First-principles data

Compound & Case & Theory & Result \\
\hline
Si(100)(2×1)-H, one H atop each dimer atom & etch step (*Ge)2(*SiH)SiH + HCl(g) → (*Ge)(*SiH)SiHCl + *GeH (HCl breaking the Si-Ge back bond; Ge in place of two of the site's Si neighbours), periodic surface cell, 1.18 nm² in area & r²SCAN+rVV10 & bond length of the newly formed Si–Cl bond in the product state 2.08 Å; bond length of the newly formed Ge–H bond in the product state 1.53 Å \\
silanol-terminated alpha-cristobalite SiO$_{2}$ (101) surface, 4.9 OH nm⁻², all single silanols & etch step (*O)2(*S)SiF + HCl(g) → (*O)(*S)SiClF + *OH (HCl breaking the Si-O back bond; S in place of one of the site's O neighbours), periodic surface cell, 1.63 nm² in area & r²SCAN+rVV10 & bond length of the newly formed Si–Cl bond in the product state 2.04 Å; bond length of the newly formed O–H bond in the product state 0.96 Å \\